First-principles data

[MS0] AlGa4N3O3 [Pmm2, #25]: alloy formation enthalpy from the Pmm2 parent compounds Al5N3O3 and Ga5N3O3 = 37.69 meV atom⁻¹